DFT results

At the r2SCAN+rVV10 shifted to the HSE06 gap level, RbAc2US6 in No. 146 shows a refractive index at long wavelengths of 2.20, an electronic permittivity of 4.83, a refractive index at 589 nm of 2.31, a birefringence at long wavelengths of 0.020, a birefringence at 589 nm of 0.019 and an onset of direct absorption at 1 per μm of 3.08 eV.

According to r2SCAN+rVV10, Fr4RuO4 in No. 87 has a hole mass (in the ab plane) of 13 m_e and a hole mass (along c) of 16 m_e.

At the r2SCAN+U level, Rb2TlV2F7 in No. 139 shows a nearest neighbours (V–F) of 2.08 Å, a nearest neighbours (Rb–F) of 2.80 Å and a nearest neighbours (Tl–F) of 2.95 Å.

According to r²SCAN, LaEu3Si4 in No. 25 has a states at the Fermi level of 0.59 per eV per atom.

At the r²SCAN level, Ag3Zn7Al in No. 156 shows a width of hyperbolic range of 0.00 eV and a mean interband ε2 from 800 to 2500 nm of 63.

According to HSE06, Sr2HgOsO6 in No. 146 has a sizes of the largest moments within atomic spheres (Os) of 0.79 μB and a sizes of the largest moments within atomic spheres (O) of 0.21 μB.

According to r2SCAN+rVV10, In4SnS7 in No. 7 has a shear modulus of 12.2 GPa, a Young's modulus of 31.6 GPa, a Poisson ratio of 0.30, a density of 4.03 g/cm³, a hydrostatic bulk modulus of 25.8 GPa and a universal anisotropy index of 0.79.

According to r2SCAN+U, Cu2(OH)3Cl in C2/m has an energy of formation of -0.97 eV/atom. Experiment gives Cu4Cl2(OH)6 (atacamite, Pnma) a formation enthalpy of -396.2 kcal/mol.

At the r²SCAN level, La2MgIn in No. 225 shows a mean Bader charge (La) of 0.99 e, a mean Bader charge (Mg) of -0.20 e and a mean Bader charge (In) of -1.79 e.

According to r²SCAN, Pd2VAl in No. 123 has a states at the Fermi level of 0.45 per eV per atom.

According to r2SCAN+rVV10, Cu2VSe4 in No. 111 has a quadrupole coupling size (V) of 0.829 MHz, a highest NQR line (V) of 0.178 MHz, a field gradient Vzz (Se) of -10.7 ×10²¹ V/m² and a field gradient's asymmetry (Se) of 0.49.

According to r2SCAN+rVV10, C9H13AgBr2N4S in No. 2 has an electrons per atom (filled shells, H 1s) of 0.6, a band centre from the valence band top (filled shells, H 1s) of -6.88 eV, an electrons per atom (filled shells, S 3p) of 4.5, a band centre from the valence band top (filled shells, S 3p) of -2.19 eV, an electrons per atom (filled shells, Br 4p) of 5.7 and a band centre from the valence band top (filled shells, Br 4p) of -1.61 eV.

According to r²SCAN, Hf4C2AsP in P-6m2 has a states at Fermi level with spin-orbit coupling of 0.42 per eV per atom.

According to r²SCAN, Y2MgRh4P3 in No. 115 has a states at the Fermi level of 0.36 per eV per atom.

At the r²SCAN level, Cs2Mo3O9(SeO3) in No. 173 shows a distance to the next valence band of 0.00 eV.

According to r2SCAN+rVV10 shifted to the HSE06 gap, C3H6F3O3SSe2 in P-1 has a refractive index at long wavelengths of 1.92, an electronic permittivity of 3.70, a refractive index at 589 nm of 2.39, a birefringence at long wavelengths of 0.391, a birefringence at 589 nm of 1.300 and an onset of direct absorption at 1 per μm of 1.93 eV.